When tetragonal vanadium rhenium oxide V2ReO6 (space group P42/mnm) is calculated with DFT-r2SCAN, the net spin moment is 0.56 Bohr magnetons per atom.
We ran DFT-r2SCAN on orthorhombic titanium molybdenum arsenide TiMoAs2 (space group Pmc21) and found that its mass per unit volume is 7.29 g/cm^3, its energy relative to competing phases is 25 meV/atom, its energy of cohesion is 4.67 eV per atom and its density of states at the Fermi level is 0.36 per eV per atom.
We ran DFT-PBE on KB3H3 (space group Fm-3m) and found that its ΔHf is -0.30 eV per atom.
We ran DFT-r2SCAN on NaCrTi2O6 (space group C2/m) and found that its mass per unit volume is 3.49 g/cm^3, its energy relative to competing phases is 53 meV/atom and its energy of cohesion is 5.97 eV per atom.
When orthorhombic Bi1 Cd1 Cl1 S2 (space group Pnma) (gap: own, wavelength: 494, thickness: 500) is calculated with r2SCAN+rVV10 with independent particles and r2SCAN+rVV10's gap, the difference in optical absorption threshold between polarizations is 0.25 eV, the α at λ = 494 nm is 0.29 per μm, the theoretical maximum solar cell efficiency for a film 500 nm thick is 9.8 % and the high-frequency dielectric constant ε∞ in the independent-particle approximation is 8.05.
We ran DFT-r2SCAN on tetragonal intermetallic KGa2Bi3 (space group P-421m) and found that its mass per unit volume is 7.34 g/cm^3, its energy relative to competing phases is 29 meV/atom, its energy of cohesion is 2.41 eV per atom and its density of states at the Fermi level is 0.12 per eV per atom.
We ran DFT-PBE on cubic intermetallic RhBi3 (space group Im-3) and found that its ΔHf is -0.14 eV per atom.
We ran DFT-r2SCAN on Na4Cu2S3 (space group Cm) and found that its mass per unit volume is 2.52 g/cm^3, its energy relative to competing phases is 38 meV/atom and its energy of cohesion is 3.25 eV per atom.
When tetragonal intermetallic FeAu (space group P4/mmm) is calculated with DFT-r2SCAN, the K0 is 159 GPa.
When tetragonal potassium copper oxide KCuO (space group I4/mmm) is calculated with r2SCAN+rVV10, the K0 is 38 GPa.
When tetragonal intermetallic YFe8Co4 (space group I4/mmm) is calculated with DFT-r2SCAN, the highest magnetic moment on any atom is 2.92 μB, the μ_0M_s is 1.98 T, the Fermi-level spin polarization magnitude is 53 % and the E(lowest non-FM order) − E(FM) is 242 meV per magnetic atom.
When La3Br7 (space group Im-3m) is calculated with r2SCAN+U, the cell volume per atom is 31.3 Å3/atom.
We ran DFT-r2SCAN on cubic intermetallic Ti2TcNi (space group Fm-3m) and found that its cell volume per atom is 14.1 Å3/atom.
When orthorhombic intermetallic ZrNbW (space group Imma) is calculated with DFT-PBE, the modulus of elasticity in shear is 58 GPa and the Young's modulus is 156 GPa.
When trigonal B1 C4 N1 (space group P3m1) is calculated with DFT-HSE06, the theoretical minimum direct band gap is 5.97 eV and the mass per unit volume is 3.55 g/cm^3.
We ran HSEsol on Ba2PdO2Cl2 (space group I4/mmm) and found that its net spin moment is 0.00 Bohr magnetons per atom.
We ran DFT-r2SCAN on monoclinic Cs2 S10 Xe3 Zr5 (space group C2/m) and found that its cell volume per atom is 27.5 Å3/atom.
When Nb3Ir2Si3 (space group Cmcm) (no spin) is calculated with DFT-PBE, the ΔHf is -0.74 eV per atom.
We ran DFT-r2SCAN on tetragonal Al2 Ba3 La2 O10 (space group I4/mmm) and found that its net spin moment is 0.00 Bohr magnetons per atom.
When TaBe (space group Pm-3m) is calculated with DFT-PBE, the mass per unit volume is 11.77 g/cm^3, the energy of cohesion is 5.82 eV per atom and the density of states at the Fermi level is 0.76 per eV per atom.
When monoclinic Bi1 Cl1 O2 Sr1 (space group C2/m) is calculated with r2SCAN+rVV10, the mass per unit volume is 6.17 g/cm^3, the energy relative to competing phases is 23 meV/atom and the energy of cohesion is 4.58 eV per atom.
We ran a learned potential, which relaxed it where DFT didn't on ScTiAs2 (space group R-3m) and found that its MLIP-relaxed volume is 18.52 Å3/atom, its MLIP formation energy of the MLIP-relaxed structure is -1.202 eV per atom and its energy above the convex hull after relaxation with a machine-learned potential alone is 54 meV/atom.
We ran DFT-PBE on tetragonal rubidium gadolinium gold oxide RbGd2AuO5 (space group P4/mbm) and found that its ΔHf is -2.20 eV per atom.
When MnSbO3(OH) (space group P21) is calculated with DFT-r2SCAN, the cell volume per atom is 10.3 Å3/atom.
When orthorhombic NaOH·2H2O (space group Pmn21) is calculated with r2SCAN+rVV10, the mass per unit volume is 1.55 g/cm^3, the energy relative to competing phases is 21 meV/atom and the energy of cohesion is 3.58 eV per atom.
We ran DFT-r2SCAN on ZrCo4Si2 (space group P42/mnm) and found that its ΔHf is -0.48 eV per atom.
We ran DFT-r2SCAN on cubic intermetallic LaIrPt (space group P213) and found that its theoretical bandgap is 0.00 eV.
When PbO (space group P-421m) is calculated with DFT-HSE06, the theoretical bandgap is 2.65 eV. Experiment gives PbO (tetragonal, P4/nmm) a band gap of 1.9 eV (indirect).
We ran DFT-r2SCAN on monoclinic C1 S1 U3 (space group C2) and found that its ΔHf is -0.74 eV per atom.
When rhombohedral lutetium zirconium oxide Lu4Zr3O12 (space group R3) is calculated with DFT-r2SCAN, the cell volume per atom is 12.6 Å3/atom.
We ran DFT-r2SCAN on RbNdBeO3 (space group P63/mmc) (remark: 4f moments left out) and found that its net spin moment is 0.00 Bohr magnetons per atom.
We ran DFT-r2SCAN on trigonal intermetallic MnNiGa3 (space group P3m1) and found that its modulus of elasticity in shear is 54 GPa and its Young's modulus is 139 GPa.